Calculated properties

ZrNbSi2 in No. 25, lattice fixed to that of TiNbSi2 / DFT-LDA / density of electronic states g(E) within roughly 0.2 eV on either side of the Fermi level: 0.522 states/eV per atom / mean Fermi velocity ⟨vF⟩: 5.405 10⁵ m/s
Pt3Fe in C2/m / DFT (PBE) (remark: not the ground state) / density of electronic states g(E) within roughly 0.2 eV on either side of the Fermi level: 1.064 states/eV per atom / mean Fermi velocity ⟨vF⟩: 3.393 10⁵ m/s / near-EF spin polarization: -31.98 % / largest local spin magnetic moment μ_spin: 3.225 Bohr magnetons [experiment: Pt3Fe (Cu3Au type, Pm-3m): ordered moment 3.3 μB (for Fe, 0 K, saturation moment)]
AuAlO2 in No. 156 / DFT (PBEsol) (remark: doubtful) / density of electronic states g(E) within roughly 0.2 eV on either side of the Fermi level: 0.503 states/eV per atom
hcp Ru in No. 194 / WC / density of electronic states g(E) within roughly 0.2 eV on either side of the Fermi level: 0.833 states/eV per atom / mean Fermi velocity ⟨vF⟩: 6.335 10⁵ m/s